We ran HSE06 on rhenium silicide (Re3Si) (space group #225) and found that its mean density of states in a window of roughly ±0.2 eV centred on E_F is 0.485 states/eV per atom, its average electron speed at the Fermi level is 4.617 10⁵ m/s, its Hill-averaged shear modulus G_H is 66.33 GPa, its Young's modulus (Voigt–Reuss–Hill average) is 187.2 GPa, its C11 is 446.0 GPa and its C12 is 304.1 GPa. When Ni4SiGe3 (space group Pm) (-1.5% biaxial strain in the (010) plane) is calculated with revTPSS, the mean density of states in a window of roughly ±0.2 eV centred on E_F is 0.272 states/eV per atom. We ran PBEsol on Mn3Co (space group P63/mmc) and found that its mean density of states in a window of roughly ±0.2 eV centred on E_F is 1.125 states/eV per atom. When palladium tin bismuth antimonide (Pd4Sn2BiSb) (space group #119) (constrained to the Au4Sn2BiSb lattice) is calculated with r2SCAN, the mean density of states in a window of roughly ±0.2 eV centred on E_F is 0.526 states/eV per atom. We ran rev-vdW-DF2 on HfTe2 (space group P63mc) and found that its mean density of states in a window of roughly ±0.2 eV centred on E_F is 0.298 states/eV per atom, its Hill-averaged shear modulus G_H is 16.94 GPa, its Young's modulus (Voigt–Reuss–Hill average) is 41.83 GPa, its C11 is 71.89 GPa, its C12 is 14.63 GPa and its C13 is 10.74 GPa. When the Y-Ni-Zn-Al compound Y3NiZn2Al3 (space group #189) (+2% strain along the [0001] axis, no transverse cell relaxation) is calculated with HSE06, the mean density of states in a window of roughly ±0.2 eV centred on E_F is 0.398 states/eV per atom. We ran AM05 on the Ti-Cr-Mo-Fe compound Ti4CrMoFe2 (space group #123) and found that its mean density of states in a window of roughly ±0.2 eV centred on E_F is 0.974 states/eV per atom. When indium monosulfide (InS) (space group #139) (P = 1 GPa) is calculated with PBEsol, the mean density of states in a window of roughly ±0.2 eV centred on E_F is 0.061 states/eV per atom. When Nb2Mo2CN3 (space group #156) (P = 6 GPa) is calculated with LDA, the mean density of states in a window of roughly ±0.2 eV centred on E_F is 0.413 states/eV per atom. When Sn2SiC (space group #160) is calculated with HSE06 (remark: doubtful), the mean density of states in a window of roughly ±0.2 eV centred on E_F is 0.264 states/eV per atom. When the Hf-Nb-Cu compound Hf3NbCu4 (space group #123) is calculated with HLE17, the mean density of states in a window of roughly ±0.2 eV centred on E_F is 0.700 states/eV per atom and the spin polarization near the Fermi level is -13.58 %. When hafnium germanide (Hf2Ge) (space group #140) (under uniaxial strain of +1% in the [001] direction) is calculated with PBEsol (remark: doubtful), the mean density of states in a window of roughly ±0.2 eV centred on E_F is 0.407 states/eV per atom.